{"formula": "YRu2Ga2B", "sg": "P4/mmm", "xc": "LDA", "average DOS within approximately ±0.4 eV of the Fermi level [states/eV per atom]": 0.379}
{"formula": "InAu2Sb", "sg": "P-6m2", "case": "(11-20) surface, 4.3 Å film", "xc": "MS-B86bl", "work function [eV]": 4.24}
{"formula": "ScAl2Si", "sg": "P4/mmm", "case": "Al-site Ni, 1 out of 16", "xc": "MACE-MPA-0 (machine-learned potential)", "substitution energy [eV]": -0.83}
{"formula": "MgV2O4", "sg": "R3m", "case": "neutral Mg vacancy (6-fold site), supercell of 28 atoms", "xc": "r²SCAN", "average DOS within approximately ±0.4 eV of the Fermi level [states/eV per atom]": 0.378, "spin polarization near the Fermi level [%]": 99.99, "total spin moment per cell [μB]": 14, "maximum site-projected spin moment [μB]": 1.772}